Simulation summary

formula & method & remark & E_seg relative to the same defect in bulk NiAl (negative = bound) [eV] \\
\hline
Al SIA migration along the Σ5(310)[001] STGB in NiAl (CsCl prototype) & r²SCAN & not checked against measurements; the defect's lowest form includes an antisite, and might come apart & -4.53 \\